DFT results

1. HfZrO4 (Pc), Al on Hf's site next to W on Hf's site, polar orthorhombic phase, Hf and Zr in alternate (001) planes, charge -1, spin 1, about C1 symmetry, nucleus: Al with 6 O at 1.89 to 2.13 Å, part of the defect, 3.72 Å from the atom with the most spin: HSE06 (remark: the isotropic part lacks core polarization) ²⁷Al principal hyperfine constant A_ii (smallest in magnitude) 3.44 MHz, aluminum-27 A-tensor principal value ranked second by magnitude 3.48 MHz, largest-magnitude principal component of A(²⁷Al) 5.13 MHz